compound & space group & method & result \\
\hline
MgNbFe4 & F-43m & r²SCAN & saturation magnetization 1.03 T; spin polarization of the density of states at the Fermi level 41 % \\
MoBe$_{22}$ & No. 227 & r²SCAN & V$_{zz}$(Mo) 0.00 ×10²¹ V/m² \\